Computed values

crystal & space group & case & theory & remark & result \\
\hline
Sr2As & I4/mmm & (100) surface, 11.9 Å film & DFT (PBEsol) & - & surface energy σ 0.5 J/m^2 \\
La$_3$RhAu & - & (110)-oriented slab, about 12 Å thick (on the ordered crystal's own axes), with Lu for the outermost La & HSE12 & - & work function Φ 3.0 eV \\
Pd5Ag2 & C2/c & Pb substituting for Ag, 12.5% Pb & r2SCAN+SOC & - & density of electronic states g(E) within roughly 0.4 eV on either side of the Fermi level 1.129 states/eV per atom \\
Y$_2$FeGa$_6$ & - & (111)-oriented slab, about 15 Å thick (on the ordered crystal's own axes), with Zn for the outermost Ga & SOGGA & - & theoretical E$_g$ 0.0 eV \\
Ca$_2$NiAgC & P4/mmm & - & hybrid DFT (HSE06) & - & density of electronic states g(E) within roughly 0.4 eV on either side of the Fermi level 0.299 states/eV per atom \\
PtAuSn$_4$ & P4/mmm & - & AM05 & - & theoretical E$_g$ 0.0 eV \\
NbVMo$_3$ & Cmcm & - & PET-MAD-S 1.6 (machine-learned potential) & - & formation energy -0.1 eV atom⁻¹ \\
CdZnGeO4 & Cmcm & - & hybrid DFT (HSE06) & - & theoretical width of the largest electronic gap close to E$_F$ 3.082 eV; theoretical gap between the highest occupied and lowest unoccupied levels 3.082 eV \\
IrRhIn2 & Fm-3m & (110) surface, 9.1 Å film & hybrid DFT (HSE06) & doubtful & density of electronic states g(E) within roughly 0.2 eV on either side of the Fermi level 0.355 states/eV per atom \\
YCo$_4$Ni$_8$ & C2/m & neutral Co vacancy (V$_\text{Co}$), 26-atom cell & DFT (PBEsol) & - & mean radial displacement of the defect's first coordination shell (positive outward) -0.035 Å; greatest distance moved by any host atom 0.136 Å \\
Mn$_2$AlGaGe$_2$ & Imma & - & DFT (r2SCAN) & - & Al–neighbour distance averaged over the 9 closest atoms 2.668 Å \\
Ta3IrRh2 & P4/mmm & (101) surface, 11.0 Å film & DFT (r2SCAN) & - & surface energy σ 2.8 J/m^2 \\
NbSn4S8Se2 & P-3m1 & - & DFT (LDA) & - & density of electronic states g(E) within roughly 0.4 eV on either side of the Fermi level 0.188 states/eV per atom \\
Ca$_3$Ag$_2$F$_8$ & P2/m & - & hybrid DFT (HSE06) & - & theoretical direct band gap 4.480 eV \\
CdHg$_2$SeO$_6$ & P-1 & N dopant on an O site (N$_\text{O}$) (site 1 of 6), 1 in 24 & r2SCAN+D3(BJ)-ATM & doubtful: it includes the strain energy of another functional's geometry & energy of substitution 4.5 eV \\
YScCSe & P63mc & (11-20) surface, 5.4 Å film & hybrid DFT (HSE06) & - & theoretical E$_g$ 1.1 eV \\